Calculated properties

compound  space group  case  functional  remark  result
L12 FePd₃  -  substitutional cadmium impurity at the iron site, 1-in-8 replacement  LDA  -  density of states within about 0.4 eV of the Fermi level 1.085 states/eV per atom; spin polarisation near the Fermi level -44.86 %; net spin moment of the cell 28.91 μB; largest spin moment on one atom 3.149 μB
VRuCoGa  P4mm  -  GGA-PBEsol  -  density of states within about 0.4 eV of the Fermi level 0.885 states/eV per atom; spin polarisation near the Fermi level 24.02 %; largest spin moment on one atom 0.631 μB
Cu₂AlTeSe₂  Cm  substitutional chlorine impurity at the tellurium site, 1-in-6 replacement  SOGGA  -  density of states within about 0.4 eV of the Fermi level 0.485 states/eV per atom
SrZnGa (010) surface  Imm2  11.3 Å thin film  GGA-PBEsol  -  work function 3.87 eV
Ag₅Al₃  I4mm  substitutional lithium impurity at the silver site (site 2 of 4), Li doping level: 10%  GGA-PBEsol  -  density of states within about 0.4 eV of the Fermi level 0.246 states/eV per atom
ordered Mg₀.₅Cd₀.₅Se₀.₇₅Te₀.₂₅ (11-20) surface  R3m  10.8 Å thin film  r²SCAN+D3(BJ)-ATM  doubtful: it includes the strain energy of another functional's geometry  surface energy 0.47 J/m2
SbGaTe3  P21/m  sheet, 1 layer  r²SCAN+D3(BJ)  -  formation energy -0.16 eV/atom
ilmenite-type CuVO₃  R-3  substitutional antimony impurity at the copper site, 1-in-8 replacement  r²SCAN  -  lattice constant a 4.975 Å; lattice constant c 14.30 Å; mean distance from the doped site to its 6 nearest neighbours 2.210 Å; change in volume per atom 3.279 %
VCrFe  P4/nmm  (100) surface, 5.7 Å film  GGA-PBEsol  doubtful  work function 4.02 eV
La₄PoTe₃  Pm-3m  substitutional tin impurity at the polonium site, 1-in-4 replacement  vdW-DF2  doubtful  substitution energy 0.37 eV
CaScSe₂ (100) surface  P4/nmm  9.9 Å thin film  vdW-DF3-opt2  doubtful: it includes the strain energy of another functional's geometry  surface energy 0.95 J/m2
CsAgCl₃  I4/mmm  -  AM05  doubtful  density of states within about 0.4 eV of the Fermi level 0.236 states/eV per atom
NiSi₂  Fm-3m  substitutional iridium impurity at the silicon site, 1-in-16 replacement  rev-vdW-DF2  -  density of states within about 0.4 eV of the Fermi level 0.330 states/eV per atom
CaPb₃O₂Po₂  Imma  -  LDA  doubtful  hole mass (harmonic mean over directions) 0.341 m_e
CsAlH₂ (100) surface  Cmcm  11.9 Å thin film  HSE06  -  calculated band gap 0.68 eV
BaZn₂Sb₂  P-3m1  -  PET-OMAD-S (machine-learned potential)  -  lowest optical phonon at the zone centre (negative if imaginary) 38.94 cm⁻¹